Simulation summary

According to DFT-r2SCAN, omega-phase titanium has a L* of 81, a colour parameter a* of -1, a CIELAB b* of 3 and a C* (CIELAB color) of 3.